First-principles data

* gas-phase electron-impact dissociative ionization ZrF(NH2) + e⁻ → F⁺ + Zr(NH2) + 2e⁻: PBE0-D3(BJ)//ωB97X-D3(BJ) (remark: not checked against measurements; a ground state's spin is unsure) Eth (thermochemical, 0 K) 24.15 eV
* dissociative electron capture by gaseous SiH3(NSi2H6) to give SiH2(NSi2H6) + H⁻: ωB97M-V//ωB97X-D3(BJ) (remark: not checked against measurements) Eth (thermochemical, 0 K) 3.13 eV
* gas-phase dissociative ionization e⁻ + GaH(OiPr) → Ga(OiPr)⁺ + H + 2 e⁻: CCSD(T)//ωB97X-D3(BJ) (remark: not checked against measurements) Eth (thermochemical, 0 K) 9.98 eV
* gas-phase dissociative ionization e⁻ + AlHMeCl → AlHCl + CH3⁺ + 2 e⁻: ωB97M-V//ωB97X-D3(BJ) (remark: not checked against measurements) Eth (thermochemical, 0 K) 13.35 eV